Crystal  Case  Theory  Remark  Result
N dangling bond (backed by two Si) with O in place of the N near the interface of nitrided SiO2 on Si0.75Ge0.25(110) strained to Si  0.2 angstroms inside the Si0.75Ge0.25 from interface 2  r2SCAN meta-GGA  one site in one model; the defect moves or rebonds away from this site; not checked against measurements  passivation reaction energy (negative if exothermic) exchanging atoms with O2 molecules and N2 molecules (Fermi level at mid-gap of Si0.75Ge0.25) -3.55 eV
splitting of a free TiF4(PH3) molecule into neutral TiF3(PH3) and F fragments  -  ωB97M-V//ωB97X-D3(BJ)  not checked against measurements  bond dissociation energy at 0 K 5.33 eV